{"compound": "InLu₂GaO₆", "space_group": "R3", "method": "PBE+D3", "energy of mixing from GaIn3O6 and GaLu3O6 in the R3 structure [meV/atom]": -0.538}